Calculated properties

Gd6NiTe2 in P-62m, plane: (0 0 1), along: 1 0 0
functional: DFT-PBEsol
ideal shear strength (ISS): 6.0 GPa
shear strain at peak stress: 20 %